Simulation summary

compound	system	method	Nb-N Wiberg bond order (bond to the leaving group)	intrinsic atomic orbital partial charge on the central niobium atom [e]	IAO partial charge of the leaving nitrogen atom [e]
second transition state in the aqueous cleavage of the Nb-N bond of NbO(OH)2-NHNbO(OH)2 (a cluster model of the oxidised surface of a nitride of Nb) by H2O2 (keeping its O-O bond)	3 further explicit waters, etchant at 1 mol/L, a path on which the metal first binds the new group; at this point: H transfer	ωB97M-V/SMD//B3LYP-D4	0.53	1.82	-0.96